PbSnSSe monolayer of the SnS structure type whose top side carries Sn and S and whose bottom side carries Pb and Se, relaxed from a polar start / r2SCAN+rVV10 (remark: not checked against measurements; another form is lower than the polar one) / d(Pb–S) for 5-fold coordinated Pb 2.66 Å / shortest Pb–Se interatomic distance for Pb with 5 neighbours 2.94 Å / max. Pb-Se distance (Pb CN = 5) 3.16 Å / shortest Sn–S interatomic distance for Sn with 5 neighbours 2.71 Å / max. Sn-S distance (Sn CN = 5) 3.43 Å / d(Sn–Se) for 5-fold coordinated Sn 2.71 Å